Simulation summary

## HfSSe (P2/m), atomically thin sheet, 1-layer
GGA-PBEsol results
remark: doubtful: it includes the strain energy of another functional's geometry
energy of formation: -1.45 eV per atom

## Sn<sub>2</sub>Ti<sub>2</sub>S<sub>7</sub>Se (Cm), atomically thin sheet, 1-layer
PET-OMAD-S (machine-learned potential) results
remark: doubtful: it includes the strain energy of another functional's geometry
energy of formation: -0.80 eV per atom

## δ-Ni<sub>2</sub>Si
PET-OMat-S (machine-learned potential) results
energy of formation: -0.55 eV per atom
experiment: formation enthalpy -34.1 kcal/mol, or -0.493 eV/atom (orthorhombic, 298 K)

## Ta<sub>2</sub>SnCaO<sub>7</sub> (Imma)
DFT-LDA results
remark: doubtful: it includes the strain energy of another functional's geometry
energy of formation: -2.97 eV per atom

## cubic double perovskite WZnSr<sub>2</sub>O<sub>6</sub>
GGA-PBEsol results
energy of formation: -2.54 eV per atom

## ScBi3O4Se2 (Amm2)
GGA-PBEsol results
energy of formation: -1.48 eV per atom

## Sn<sub>3</sub>Cu<sub>2</sub>Ag<sub>2</sub>Ni<sub>8</sub>Sb (I4/mmm)
PET-OMat-S (machine-learned potential) results
energy of formation: -0.09 eV per atom

## B<sub>2</sub>NP (P3m1)
GGA-PBE results
energy of formation: -0.25 eV per atom

## Hf2ZrSe6 (C2/m)
rev-vdW-DF2 results
remark: doubtful: it includes the strain energy of another functional's geometry
energy of formation: -1.35 eV per atom

## Mo<sub>2</sub>ZrHf<sub>3</sub>N<sub>6</sub> (R3)
SevenNet-0 (machine-learned potential) results
energy of formation: -1.10 eV per atom

## MoZrP<sub>2</sub> (P-6m2)
GGA-PBEsol results
energy of formation: -1.04 eV per atom

## beta-FeB (Pnma)
GGA-PBE results
energy of formation: -0.36 eV per atom
experiment: formation enthalpy -70 kJ/mol (approximate value)

## SnHgTi<sub>2</sub> (Pmmm)
DFT-LDA results
remark: doubtful: it includes the strain energy of another functional's geometry
energy of formation: -0.26 eV per atom

## NbAs2 (C2/m)
SevenNet-0 (machine-learned potential) results
energy of formation: -0.54 eV per atom

## Co3Cl5Br (Cm)
rev-vdW-DF2 results
energy of formation: -0.65 eV per atom

## SiO<sub>2</sub> (P2<sub>1</sub>)
SevenNet-0 (machine-learned potential) results
energy of formation: -2.84 eV per atom
experiment: SiO2 (phase not stated): formation enthalpy -217.7 kcal/mol (298 K, crystalline)